DFT results

1. Si(100)-(2×1) with the dangling bond of every dimer atom saturated by one H, surface Si atom (bonded to 3 Si, and to Hf of the adsorbate; 0.2 Å above the adsorbate-free surface's top heavy atom) beside the adsorbed product of the step Si-H* + Hf(NEt2)4 → Si-Hf(NEt2)3* + HNEt2, at a coverage of 0.85/nm²: r²SCAN+rVV10 (remark: the product may have lower forms) shortest Si–Si bond length 2.38 angstrom, largest bond length d(Si–Si) 2.43 angstrom, length of the Si-Hf bond to the adsorbed species 2.83 angstrom